Simulation summary

ZnInGaO4 (IGZO) [R3m, #160], point defect Y_Zn, ordered structure, charge state +1, phonon-carrier scattering neglected, directionally averaged
functional: HSE06 (partly with r2SCAN force constants) + T-matrix and Boltzmann transport
remark: the same calculation in r2SCAN missed its lab check on dopants that give free carriers; the defect's scattering is probably a little low; the real, disordered material conducts heat much less well
threshold defect concentration (50% decrease in lattice thermal conductivity κ_lat, 300 K): 9.5e+20 per cm³

an O vacancy near the interface of Al2SiO5 on GaN(0001), 0.8 Å into the amorphous Al2SiO5 from interface 1, the Ga face, (0001), of GaN against Al2SiO5, total charge 0, reaction: the O vacancy + H2 → 2 H on its cations
functional: r2SCAN + harmonic transition-state theory
remark: one path at one site in one model; only H's modes are counted, with one too many at the saddle; no tunnelling; not checked against measurements
factor by which the reverse reaction is faster with hydrogen than with deuterium at 125 °C: 1.5
factor by which the reverse reaction is faster with hydrogen than with deuterium at 400 °C: 1.2

gas-phase dissociative electron attachment e⁻ + InH(NMe2)2 → InH(NMe2)⁻ + NMe2
functional: CCSD(T)//ωB97X-D3(BJ)
remark: not checked against measurements
thermodynamic energy threshold E_thr at 0 K: 0.89 eV

monoclinic hafnium(IV) oxide [P2_1/c, #14], (Li_i–Al_Hf) defect complex, charge 0, atom: Al with 5 O at 1.82 to 2.01 Å and 1 Li at 2.37 Å, part of the defect
functional: HSE06 ΔSCF on r2SCAN geometries
remark: such values missed their lab check, which had only other elements
Al 2p XPS chemical shift vs. Al on the Hf site (q = -1): 0.08 eV

YAG (Y3Al5O12) [Ia-3d], Sc on Y's site
functional: r2SCAN with HSE06 band edges
most positive thermodynamically stable charge state: 1 e

β-Si3N4(0001) with 6.0 NH2/nm² and 6.0 NH/nm², band of the wag of NH2 bonded to Hf and Si (the lower in wavenumber of 2 such; one mode per cell) at the reacting site before the step N-HfCl2(NH2)* + NH3 → N-HfCl(NH2)2* + HCl (earlier: HfCl4 binds at N-H and loses Cl as HCl, then NH3 replaces the grafted group's Cl with NH2, releasing HCl), simulation cell of 1.5 nm²
functional: DFT-PBEsol
remark: such values missed their lab check in r2SCAN+rVV10
harmonic frequency: 839 1/cm

cubic diamond (carbon), point defect Mo_C, Mo relaxes away from the ideal site, net defect charge +2, phonon scattering by carriers not included
functional: r2SCAN + T-matrix and Boltzmann transport
remark: this method missed its lab check on dopants that give free carriers
lattice contribution to the thermal conductivity at 300 K with 1 × 10¹⁷ defects per cm³: 2300 W/m-K
phononic thermal conductivity at 300 K with 1 × 10¹⁸ defects per cubic centimeter: 2080 W/m-K
phonon thermal conductivity at 300 K and a defect density of 1 × 10¹⁹ cm⁻³: 1260 W/m-K
kph (300 K, defect conc. 1e20 cm⁻³): 397 W/m-K

CuAl2 (copper dialuminide) [I4/mcm, #140], cleavage along the (110) plane, C16 structure, cut between atomic planes 1.35 Å apart, with 1 Al per cell outermost on one side and 2 Al per cell on the other
functional: r2SCAN+rVV10 on r2SCAN geometries
remark: not checked against measurements
relaxed W_sep (1×1 cell, total for the two surfaces): 2.79 J/m²
ideal work of separation W_sep to create two unrelaxed surfaces: 2.89 J/m²
maximum traction under rigid separation (estimated at the r2SCAN peak-traction opening): 17.7 GPa

W2C [P-31m], dissolved In, rich limits set by the pure elements or spontaneous vacancies, ignoring other compounds
functional: optB86b-vdW on r2SCAN geometries
remark: the same calculation in r2SCAN missed its lab check; this route is in doubt
equilibrium activation energy Q for diffusion via W vacancies in the W-rich limit, measured from its lowest-energy site: 4.41 eV
activation energy for W-vacancy-mediated diffusion at equilibrium under C-rich conditions, referenced to the most stable site: 4.33 eV

hydroxylated anatase TiO2(001) surface (4.7 terminal OH/nm²), surface O atom (bonded to Ti, and to Ti of the adsorbate; 0.1 Å above the adsorbate-free surface's top heavy atom; one of 2 alike) beside the adsorbed product of the step (O)2Ti(NMe2)2* + H2O → (O)2Ti(NMe2)(OH)* + HNMe2 (earlier: Ti(NMe2)4 binds at O-H and loses NMe2 as HNMe2, then the grafted group loses NMe2 as HNMe2 to another O-H), coverage = 0.78/nm2
functional: r2SCAN on r2SCAN+rVV10 geometries
remark: the real surface's full reconstruction is left out; one NMe2 had taken a further hydrogen beforehand, which the equation doesn't show; the product may have lower forms
Q_Bader of O (ground state): -1.10 e
Bader charge of O with the core hole (hole charge included): -0.69 e
initial-state ΔBE(O 1s) range across like atoms (max − min): 0.20 eV

bare RuAl(110), ordered monolayer of the thiol C2H6S (R-SH → RS* + ½ H2, R = ethyl), 5.32 molecules per nm², 2 per cell
functional: optB88-vdW on rev-vdW-DF2 geometries
remark: this kind of calculation missed its lab check; r2SCAN+rVV10's magnetism here may be an artefact; such changes were mostly too negative; noisy by about 0.05 eV
change in work function after coating (Δφ): -1.33 eV

3C-carborundum [F-43m, #216], point defect Zn_Si, 3C polytype, charge 0, spin 1, about C3v symmetry, nucleus: C with 4 Si at 1.88 to 1.89 Å, 2.95 Å from the atom with the most spin, mean of 3 alike
functional: DFT-HSE06
A(¹³C) principal value (smallest in magnitude): 1.37 MHz
A(¹³C) principal value (second largest in magnitude): 1.45 MHz
largest-magnitude principal component of the carbon-13 HFC tensor: 6.64 MHz
part of the ¹³C hyperfine constant a_iso due to core-electron spin polarization: -1.82 MHz

indium substituting for hafnium near the interface of amorphous HfO2 on amorphous InGaZn4O7, distance to interface 1 = 2.6 Å, in a-HfO2, O coordination number 7
functional: DFT-HSE06
remark: one site in one model; includes a wider rearrangement of the stack; involves a charge at which the stack's own anions bond to each other; this method missed its lab check
(+1/-1) charge transition level above the VBM of amorphous InGaZn4O7: 1.50 eV
E_CBM(a-InGaZn4O7) − ε(+1/-1): 0.97 eV
(+1/-1) charge transition level above the VBM of amorphous HfO2: 1.28 eV
E_CBM(a-HfO2) − ε(+1/-1): 4.28 eV

alpha-aluminum(III) oxide [R-3c, #167], (V_O–Ga_Al) defect complex, charge +1, spin 1/2, about C1 symmetry, nucleus: Al with 5 O at 1.78 to 1.96 Å, 2.88 Å from the atom with the most spin
functional: DD-PBE0 on HSE06 geometries
remark: this charge is never the stable one; the isotropic part lacks core polarization
²⁷Al isotropic hyperfine coupling constant: 12.4 MHz
²⁷Al dipolar hyperfine coupling b (A∥ = a_iso + 2b): 4.02 MHz

In(C2H8N2)3³⁺ (aq), octahedral, singlet, ligand bound by 6 amine N; ligand, in any protonation state: ethylenediamine
functional: ωB97M-V/SMD//B3LYP-D4 with no outer waters
HOMO energy: -10.541 eV
LUMO energy (may be a diffuse state): 0.359 eV
Gibbs energy of solvation in a continuum solvent: -1623.3 kJ mol⁻¹
dipole moment about the center of mass: 0.01 D

gas-phase proton-transfer reaction SiH3N(CH3)2 + CH3C(O)OH → SiH3OC(CH3)(O) + HN(CH3)2
functional: ωB97M-V//ωB97X-D3(BJ)
ratio of the Eckart tunneling-corrected to the uncorrected rate constant for the highest TS at 100 °C: 1
ratio of the Eckart tunneling-corrected to the uncorrected rate constant for the highest TS at 200 °C: 1
ratio of the Eckart tunneling-corrected to the uncorrected rate constant for the highest TS at 300 °C: 1
ratio of the Eckart tunneling-corrected to the uncorrected rate constant for the highest TS at 400 °C: 1